Computed values

Crystal & Symmetry & System & Method & Remark & Result \\
\hline
amorphous In-Ga-Zn oxide (In:Ga:Zn = 2:1:1) & - & Zn atom (bonded to 3 O; 3.40 Å from the defect) at an O vacancy holding one H (charge -1; as H on metal; the missing O was bonded to 3 In and 1 Zn; nearest metals Zn at 1.9 Å, In at 2.2 Å, In at 2.2 Å, In at 2.8 Å and Zn at 3.5 Å) & r2SCAN & such values missed their lab check; a learned potential made the glass; it may ionize in a larger cell; metals trap two of the electrons, and in HSE06 such forms are almost never as stable as charge +1 & C_Q(⁶⁷Zn) 56.9 MHz; quadrupole asymmetry parameter η 0.51 \\
monoclinic HfO2 & P21/c & interstitial F, net spin 1 μB at charge 0 and 0 μB at charge -1, in a metastable form at charge 0 & HSE06 & - & ΔQ (0/-1) 3.45 amu^½ Å; maximum atomic displacement between charge states 0 and -1 0.26 Å \\